Computed values

When the band of the bend of OH bonded to Hf (mixed with the Hf-O stretch of OH bonded to Hf; torsion of OH bonded to Si; the lower in wavenumber of 2 such; one mode per cell) at the reacting site before the step O-HfCl(OH)2* + H2O → O-Hf(OH)3* + HCl (earlier: HfCl4 binds at O-H and loses Cl as HCl, then H2O replaces the grafted group's Cl with OH, releasing HCl (twice)) on low-cristobalite SiO2(101) (single-silanol coverage: 4.9 nm⁻²) (1.6 nm² cell) is calculated with DFT-PBEsol (remark: not checked against measurements), the out-of-plane IR intensity per cell is 1.5 km/mol.

We ran r²SCAN ΔSCF on r²SCAN+rVV10 geometries on an O atom (in C2H5O; bonded to C, and to 2 Hf of the surface) of reacted Si(OEt)4 (split into C6H15O3Si (on Hf and O) and C2H5O (on Hf)) on bare m-HfO2(001) surface (coverage 0.95 per nm²) (remark: its lab check passed, but had no case like this; the surface is metastable, as it has a lower form; other products may be lower) and found that its O 1s binding energy (referenced to the vacuum level of the adsorbate-free surface, calibrated to one measured line) is 537.09 eV, its O 1s chemical shift referenced to the substrate's own O 1s line is 1.04 eV, its initial-state O 1s chemical shift referenced to the substrate signal is 0.48 eV and its final-state relaxation term in BE(O 1s) − BE(substrate O 1s) is 0.56 eV.